Simulation summary

DFT-PBEsol gives TaNiAl2 [I4/mmm] (at 1.5 GPa) a V/N of 14.3 Å³ per atom. DFT (LDA) gives AlBNAs [No. 187] (pressurized to 3 GPa) a V/N of 13.7 Å³ per atom.